Calculated properties

| crystal | space group | system | theory | remark | result |
|---|---|---|---|---|---|
| Ti3VTe8 | R-3m | neutral Te on the Ti site (Te_Ti), calculated in a cell of 24 atoms | PBEsol+DMFT | - | largest long-lived d-shell local moment in the paramagnetic state 1.879 Bohr magnetons; maximum instantaneous local moment of a d shell 2.483 Bohr magnetons |
| SrPtIn4 | Cmcm | - | DFT (PBEsol) | - | calculated VBM–CBM gap 0.00 eV |
| CuAu-ordered CuInS2 | - | As replacing In (As_In), 1 of 8 replaced | hybrid DFT (HSE06) | - | substitution energy E_sub 2.66 eV |
| Al4N2PAs | P3m1 | - | DFT (r2SCAN) | - | electronic density of states near the Fermi level (within about 0.4 eV) 0.033 states/eV per atom |
| Sr2VInAl2S8 | P-42m | - | vdW-DF | doubtful | directionally averaged hole effective mass (harmonic mean) 1.358 m_e |
| Fr4K2ICl5 | P-3m1 | - | DFT (PBEsol) | - | formation enthalpy -1.87 eV per atom |
| AuZn5 | P21/m | (100) surface, 7.7 Å film | hybrid DFT (HSE06) | - | calculated VBM–CBM gap 0.00 eV |
| Ba2InGa3Ge4 | P-4m2 | - | DFT (r2SCAN) | - | lattice parameter a 4.876 angstrom; c-axis length 10.11 angstrom |
| BaPd3Ga2 | P6/mmm | neutral Ba monovacancy (V_Ba), calculated in a cell of 36 atoms | optPBE-vdW | - | electronic density of states near the Fermi level (within about 0.4 eV) 0.318 states/eV per atom |
| MgPt3 | Pm-3m | (311) surface, 10.6 Å film | r2SCAN+D3(BJ)+SOC | doubtful: it includes the strain energy of another functional's geometry | surface energy γ 2.46 J m-2 |
| IrNiSn4 | P4/mmm | (101) facet, 3.6 Å thick film | vdW-DF-C09 | doubtful | electronic density of states near the Fermi level (within about 0.2 eV) 0.674 states/eV per atom |
| ordered Mg0.5Hg0.5Te | Pmn21 | In replacing Hg (In_Hg), 1 of 8 replaced | hybrid DFT (HSE06) | - | substitution energy E_sub 0.39 eV |